Relaxed structures from a DFT study of an ordered alloy with Bi on 1 of 16 Si sites in Si (Fd-3m); neutral Si15Bi cell of symmetry F-43m, in shear on (111) along [11-2]

They can include metastable forms, forms that only their symmetry keeps from distorting, and reference structures, such as a clean host or a free molecule. Many lattices were held, and may come from another functional.

The crystal with its guest (Si15Bi), relaxed in r2SCAN with the lattice free:
{"group": "F-43m", "cell": {"a": 11.041}, "sites": [["Bi", "4b", 0, 0, 0.5], ["Si", "4a", 0, 0, 0], ["Si", "16e", 0.1245, 0.1245, 0.1245], ["Si", "16e", 0.137, 0.137, 0.637], ["Si", "24g", 0.002, 0.25, 0.25]]}
